DFT results

In4Al2NAs5 in Pm, on the lattice of In4Al2NP5 by MACE-MPA-0 (machine-learned potential) (remark: without LO-TO splitting) => highest optical phonon frequency at Γ 508 cm^-1
Cu3AlS4 in I-42m by DFT-PBEsol (remark: without LO-TO splitting) => highest optical phonon frequency at Γ 424 cm^-1